DFT results

crystal; symmetry; case; theory; remark; result
TiSi; Pnma, no. 62; slip by [010] on (001), slip between neighbouring atomic layers 1.28 Å apart, cell setting with b < c < a; PBEsol on r2SCAN geometries; not checked against measurements; unstable stacking fault energy γ_usf with relaxation only normal to the slip plane 3183 mJ/m²
CdTe; F-43m, no. 216; slip by 1/6[11-2] on (111), glide set, ε_zz = +3% with z normal to the slip plane, energies as enthalpies at the resulting constant σ_zz; r2SCAN; not checked against measurements; "unstable stacking fault energy γ_usf with relaxation only normal to the slip plane 436 mJ/m²; fraction of the full slip at which the generalized stacking fault energy peaks, relaxed only along the normal 0.5; τ_max (relaxed only along the normal) 5.49 GPa; generalized stacking fault energy (GSFE) at the end of the slip path, relaxed only normal to the fault plane 8.6 mJ/m²"
ZnSe; F-43m, no. 216; slip by 1/2[1-10] on (111), on the shuffle plane, slip plane stretched equibiaxially by 2%; HSE06 on r2SCAN geometries; not checked against measurements; γ_usf, relaxed parallel as well as perpendicular to the slip plane 774 mJ/m²
Ge; P63/mmc, no. 194; slip by 1/3[-12-10] on (10-10), slip between the closely spaced atomic planes, d = 1.15 Å; PBEsol on r2SCAN geometries; not checked against measurements; unstable stacking fault energy γ_usf with relaxation only normal to the slip plane 1847 mJ/m²
Mo; Im-3m, no. 229; slip by [001] on (110); LDA on r2SCAN geometries; not checked against measurements; unstable stacking fault energy γ_usf with relaxation only normal to the slip plane 2610 mJ/m²
AlN; F-43m, no. 216; slip by 1/6[11-2] on (111), glide-type plane, not shuffle; LDA on r2SCAN geometries; not checked against measurements; "unstable stacking fault energy γ_usf with relaxation only normal to the slip plane 2295 mJ/m²; generalized stacking fault energy (GSFE) at the end of the slip path, relaxed only normal to the fault plane -157 mJ/m²"
InAs; F-43m, no. 216; slip by 1/2[1-10] on (111), on the shuffle plane, slip plane stretched equibiaxially by 2%; LDA on r2SCAN geometries; not checked against measurements; γ_usf, relaxed parallel as well as perpendicular to the slip plane 733 mJ/m²
InN; P63mc; slip by 1/3[-1-123] on (11-22), between atomic planes 1.14 Å apart; PBEsol on r2SCAN geometries; not checked against measurements; unstable stacking fault energy γ_usf with relaxation only normal to the slip plane 2173 mJ/m²
IrAl; Pm-3m; slip by 1/2[1-11] on (110); PBEsol on r2SCAN geometries; "not checked against measurements; the energy rises all the way to the end"; unstable stacking fault energy γ_usf with relaxation only normal to the slip plane 1364 mJ/m²
BN; P63mc, no. 186; slip by 1/3[-1-123] on (11-22), interplanar spacing 0.82 Å at the slip plane; PBEsol on r2SCAN geometries; not checked against measurements; γ_usf, relaxed parallel as well as perpendicular to the slip plane 6561 mJ/m²
SiC; P63mc; slip by 1/3[2-1-10] on (0001), 4H polytype, in the shuffle set, with 10×10²⁰ free holes per cm³; LDA on r2SCAN geometries; not checked against measurements; unstable stacking fault energy γ_usf with relaxation only normal to the slip plane 3929 mJ/m²
GaSb; F-43m, no. 216; slip by 1/2[1-10] on (111), on the shuffle plane, hole density n_h = 10×10²⁰ /cm³ (free carriers); HSE06 on r2SCAN geometries; "not checked against measurements; the cell has little or no gap"; γ_usf, relaxed parallel as well as perpendicular to the slip plane 972 mJ/m²